DFT results

## Ge(100)(2×1)-H, one H atop each dimer atom, etch step I(g) → I (on its neighbour Ge), with the surface's Ge-Ge (the named bond) parted, and Ge-H formed (the first reaction of I• near the Ge-Ge dimer bond of (*Ge)2(*GeH)GeI), 1.28 nm² cell
transition-state theory on RPBE//r²SCAN+rVV10 results
remark: r2SCAN+rVV10 missed its lab check on barriers; a barrierless path may exist; another bond may react more easily; semilocal DFT tends to lower or remove radicals' barriers
log10 of the rate constant of crossing the barrier in s⁻¹ (from the adsorbed state, 25 °C): 8.8
log10 of the rate constant of crossing the barrier in s⁻¹ (from the adsorbed state, 250 °C): 10.4
log10 of the rate constant of crossing the barrier in s⁻¹ (from the adsorbed state, 600 °C): 11.3

## the second transition state in the aqueous cleavage of the Ge-Si bond of Ge(OH)F2-SiH3 (a cluster model of SiGe) by OH⁻, 3 further explicit waters, etchant at 1 mol/L, associative path; at this point: Ge-Si breaks and H transfer
B3LYP-D4/C-PCM results
Ge-Si distance (bond to the leaving group): 3.533 Å
magnitude of the imaginary frequency: 112 cm-1